* NbS2Cl2 (space group C2/m), at 600 K: r²SCAN+rVV10 median phonon group velocity (heat-carrying modes, κ$_{max}$ direction) 2.9 km/s, median phonon scattering time for heat-carrying modes in the direction of best heat conduction 7.0 ps
* FO$_{4}$SeY (space group C2/m): r²SCAN closest Se–O contact distance 1.62 angstrom, closest Y–F contact distance 2.19 angstrom